Calculated properties

[rev-vdW-DF2] Ru(acac)2(CO)2 adsorbed on Ru(0001) precovered with 3.8 NH per nm², 1.59 nm² cell, acac: acetylacetonate: shortest ruthenium-ruthenium bond from adsorbate to surface = 2.96 Å, nearest-neighbour C_ads–Ru_surf distance = 2.06 Å, nearest-neighbour O_ads–Ru_surf distance = 2.10 Å, r_max(C–C), adsorbate-internal bonds = 1.52 Å, maximum Ru–O bond distance in the adsorbate = 2.18 Å, maximum C–O bond distance in the adsorbate = 1.41 Å